Simulation summary

According to r²SCAN, Y3Zn2In4 (C2/m) has a partial DOS of Y 4d states at EF per eV and Y atom of 0.93, a partial DOS of Zn 3d states at EF per eV and Zn atom of 0.012, a partial DOS of In 5s states at EF per eV and In atom of 0.010 and a partial DOS of In 5p states at EF per eV and In atom of 0.26.

According to HSE, monoclinic F7LaRb3 (Cm, #8) has a maximum magnitude of the atomic-sphere moment μ(F) of 0.28 μB.

At the r²SCAN level, tetragonal Bi2InMg9 (P4/mmm, #123) shows a real part of the dielectric constant at a wavelength of 633 nm of -16 and an imaginary permittivity ε″ at 633 nm of 28.

According to r²SCAN, Sc8CoGa2 (C2/m) has a density of states at the Fermi level of 0.80 per eV per atom.